Compound & Symmetry & System & Functional & Nearest-neighbour distance of Y in the bulk, charge state 0 [angstrom] & Löwdin partial charge of Y in the bulk for the 0 charge state [e] & ΔV$_{rel}$ (bulk, q = 0) [Å³] \\
\hline
gallium nitride & P6$_{3}$mc, #186 & Y_Ga at an a-type edge threading dislocation, Burgers vector 1/3⟨11-20⟩, line along [0001], glide plane (1-100), core structure: 8 ring, one defect per 10.4 Å of line & DFT-r2SCAN & 2.18 & 1.07 & 11.4 \\